{"compound": "Ta5Hg intermetallic", "space_group": "P4/mmm", "system": "lattice fixed to that of Zr5Hg", "method": "PBEsol", "remark": "without LO-TO splitting", "top zone-centre optical mode [cm^-1]": 177}
{"compound": "lanthanum manganese niobium oxide (LaMnNbO6)", "space_group": "P312", "method": "PBEsol", "remark": "without LO-TO splitting", "top zone-centre optical mode [cm^-1]": 720}